DFT results

Calculations on a surface F atom (bonded to Hf, and to Ta of the adsorbate; 0.1 Å above the adsorbate-free surface's top heavy atom) beside intact adsorbed TaCl5 on surface-fluorinated (-111)-oriented monoclinic HfO2 (fluorine areal density 18.3 nm⁻²) (coverage 0.76 per nm²) with PBEsol ΔSCF on r²SCAN+rVV10 geometries (remark: its lab check passed, but had no case like this; the surface is metastable, as it has a lower form; partly dissociated, with a bond stretched by over 18%; a bond of the surface opens) yield a F 1s core-level binding energy (CLBE, from the surface's pre-adsorption vacuum level, aligned to one measured peak) of 692.76 eV.

Calculations on an F atom (in F5W; bonded to W; F-W 1.86 Å) of reacted WF6 (split into F5W (on Ga and O) and F (on Ga)) on bare (010) face of beta-Ga2O3 (coverage 0.73 per nm²) with r²SCAN ΔSCF on r²SCAN+rVV10 geometries (remark: its lab check passed, but had no case like this; the surface is metastable, as it has a lower form; other products may be lower; less sure, as electrons probably drifted into a level that the hole pulls down) yield a F 1s core-level binding energy (CLBE, from the surface's pre-adsorption vacuum level, aligned to one measured peak) of 690.66 eV.

With RPBE ΔSCF on r²SCAN+rVV10 geometries, we obtain for an F atom (bonded to Ta; F-Ta 1.84 Å) of intact adsorbed TaF5 on clean (010) face of orthorhombic NiSi (Pnma, shortest axis b) (coverage 0.89 per nm²) (remark: its lab check passed, but had no case like this; the thin slab distorts; the surface is metastable, as it has a lower form; partly dissociated, with a bond stretched by over 18%; at best metastable, as a reacted form is lower) a F 1s binding energy (referenced to the Fermi level, calibrated to one measured line) of 685.62 eV.

Calculations on an F atom (bonded to Mo, and to Zn of the surface) of intact adsorbed MoF6 on hydroxylated (0001) surface of wurtzite ZnO with 5.6 bridging OH groups per nm² (coverage 0.92 per nm²) with HSE06 ΔSCF on r²SCAN+rVV10 geometries (remark: its lab check passed, but had no case like this; the slab has an unscreened polarization field; partly dissociated, with a bond stretched by over 18%; the slab's own field lowers the top's lines by roughly 0.2 eV against the substrate's; a bond of the surface opens) yield a F 1s core-level binding energy (CLBE, from the surface's pre-adsorption vacuum level, aligned to one measured peak) of 687.12 eV.

Calculations on an F atom (bonded to Al of the surface; one of 2 alike) of reacted MoF6 (split into F4Mo (on Al) and 2 × F (on Al)) on clean Al(111) (coverage 0.91 per nm²) with r²SCAN ΔSCF on r²SCAN+rVV10 geometries (remark: its lab check passed, but had no case like this; other products may be lower) yield a F 1s binding energy (referenced to the Fermi level, calibrated to one measured line) of 683.69 eV.

Calculations on an added F atom (bonded to 1 Al at 1.80 Å and 1 In at 2.12 Å with an angle of 128°; 0.8 Å into the amorphous In3GaZn2O8 from the interface) at an O vacancy with added 2 F (charge 0; 0.7 Å into the amorphous In3GaZn2O8 from the interface) in a stack of amorphous In3GaZn2O8 with an amorphous Al2O3 overlayer with HSE06 ΔSCF (remark: atoms' shifts narrowly missed their lab check; one small model of the interface) yield a F 1s core-level binding energy referenced to the a-In3GaZn2O8 VBM (calibrated against one experimental line) of 682.78 eV.

Calculations on an F atom (bonded to C; F-C 1.33 Å) of intact adsorbed octafluorocyclobutane on bare AlN (10-10) substrate (coverage 1.08 per nm²) with r²SCAN ΔSCF on r²SCAN+rVV10 geometries (remark: its lab check passed, but had no case like this; less sure, as electrons probably drifted into a level that the hole pulls down) yield a F 1s core-level binding energy (CLBE, from the surface's pre-adsorption vacuum level, aligned to one measured peak) of 694.28 eV.

Calculations on an added F atom (bonded to 1 Si at 1.58 Å; 3.0 Å into the amorphous SiO2 from the interface) at a regular Si-Si bond with added 2 F (charge 0; 1.1 Å into the amorphous SiO2 from the interface) in a stack of SiO2 on Si(001) with HSE06 ΔSCF (remark: atoms' shifts narrowly missed their lab check; one small model of the interface; atoms move off their sites) yield a F 1s peak position in binding energy (zero at the Si VBM, one-point experimental calibration) of 685.87 eV.

Calculations on an F atom (bonded to As of the surface) of reacted XeF2 (split into Xe (with no bond to the surface), F (on Ga) and F (on As)) on bare In0.5Ga0.5As(110) (coverage 0.69 per nm²) with HSE06 ΔSCF on r²SCAN+rVV10 geometries (remark: its lab check passed, but had no case like this; the alloy is an ordered stand-in; other products may be lower) yield a F 1s core-level binding energy (CLBE, from the surface's pre-adsorption vacuum level, aligned to one measured peak) of 689.17 eV.

With PBEsol ΔSCF on r²SCAN+rVV10 geometries, we obtain for an F atom (bonded to Ti of the surface; one of 2 alike) of reacted XeF2 (split into Xe (with no bond to the surface) and 2 × F (on Ti)) on TiO2(001) (anatase, hydroxylated, terminal OH at 4.7 nm⁻²) (coverage 0.78 per nm²) (remark: its lab check passed, but had no case like this; the real surface's full reconstruction is left out; other products may be lower) a F 1s core-level binding energy (CLBE, from the surface's pre-adsorption vacuum level, aligned to one measured peak) of 689.38 eV.

Calculations on an F atom (in F4W; bonded to W; one of 2 alike) of the adsorbed product of the step WF5* → WF4* + F* (earlier: WF6 dissociates at its bond to F) on clean m-ZrO2(-111) (coverage 0.75 per nm²) with PBEsol ΔSCF on r²SCAN+rVV10 geometries (remark: its lab check passed, but had no case like this; the product may have lower forms) yield a F 1s core-level binding energy (CLBE, from the surface's pre-adsorption vacuum level, aligned to one measured peak) of 690.64 eV.

Calculations on an F atom (bonded to Ti, and to Ti of the surface; one of 2 alike) of intact adsorbed TiF4 on bare TiSi2 (001) substrate (C54 phase) (coverage 0.64 per nm²) with PBEsol ΔSCF on r²SCAN+rVV10 geometries (remark: its lab check passed, but had no case like this; the thin slab distorts; the surface is metastable, as it has a lower form) yield a F 1s binding energy (referenced to the Fermi level, calibrated to one measured line) of 684.81 eV.